DFT results

When an As atom (bonded to 3 H, and to Si of the surface) of intact adsorbed AsH3 on β-Si3N4 (0001) surface without adsorbates (surface concentration Γ = 0.67 nm⁻²) is calculated with HSE06 ΔSCF on r2SCAN+rVV10 geometries (remark: not checked against measurements; the surface is metastable, as it has a lower form; at best metastable, as a reacted form is lower), the shift in As 3d5/2 core ionisation energy relative to arsenic attached to 3 H in AsH3 gas is 0.37 eV.
We ran r2SCAN ΔSCF on r2SCAN+rVV10 geometries on an As atom (bonded to 3 H, and to Hf of the surface) of intact adsorbed AsH3 on aminated monoclinic HfO2(001) slab with 3.8 NH2 and 3.8 OH per nm², both in bridge sites (surface concentration Γ = 0.95 nm⁻²) (remark: not checked against measurements; the surface is metastable, as it has a lower form) and found that its shift in As 3d5/2 core ionisation energy relative to arsenic attached to 3 H in AsH3 gas is -1.09 eV, its initial-state part of BE(As 3d5/2) − BE(3d5/2 of As bonded to 3 H in AsH3 gas) is 0.47 eV and its As 3d5/2 BE shift due to final-state effects, referenced to As with 3 bonded H neighbors in AsH3 vapor is -1.56 eV.